Simulation summary

crystal  symmetry  system  functional  strain energy [meV atom⁻¹]  tension-positive uniaxial stress [GPa]
ordered PbS0.25Se0.75  I4/mmm  +1.5% [001] uniaxial strain  GFN1-xTB (tight binding)  4.969  4.071